Calculated properties

## Ru(CH2CHCHCH2)(CO)3* → Ru(CH2CHCHCH2)(CO)2* + CO* on CH2CHCHCH2-precovered Ru(0001) (1.9 CH2CHCHCH2/nm²), slab cell with a surface area of 1.59 nm²
RPBE//rev-vdW-DF2 results
remark: a ligand is bound by another atom than usual
Ea from the adsorbed reactant: 0.18 eV